DFT results

1. potassium magnesium tin phosphide (K2Mg3SnP4) [C222]: PET-OMat-S (machine-learned potential) enthalpy of formation -0.5 eV atom⁻¹
2. Ta4SnC2As [P-6m2]: SOGGA enthalpy of formation -0.6 eV atom⁻¹
3. ZrSn2Te6 [C2/m]: optB86b-vdW (remark: doubtful: it includes the strain energy of another functional's geometry) enthalpy of formation -0.3 eV atom⁻¹
4. Y3Ru2Ni [P4/mmm]: GGA-PBEsol enthalpy of formation -0.3 eV atom⁻¹
5. CuZnGaSe3 [Cm]: MS2 (remark: doubtful: it includes the strain energy of another functional's geometry) enthalpy of formation -0.5 eV atom⁻¹
6. C1 Si1 Y3 [Pm-3m]: BEEF-vdW enthalpy of formation -0.5 eV atom⁻¹
7. FeCo2Sn4 intermetallic [I4/mmm]: r²SCAN (remark: doubtful) enthalpy of formation 0.3 eV atom⁻¹
8. InAuSn intermetallic [I4/mmm]: GGA-PBEsol enthalpy of formation -0.1 eV atom⁻¹
9. Zr2Co2Ni [Immm]: GGA-PBEsol enthalpy of formation -0.4 eV atom⁻¹
10. calcium indium oxide (CaIn2O4) [Fd-3m]: SevenNet-l3i5+D3(BJ) (machine-learned potential) enthalpy of formation -2.1 eV atom⁻¹
11. Al4 As4 In1 Sb1 [Imm2]: HSE enthalpy of formation -0.5 eV atom⁻¹
12. Br2 Cl4 Mo1 Rb2 [I4/mmm]: GGA-PBEsol enthalpy of formation -1.4 eV atom⁻¹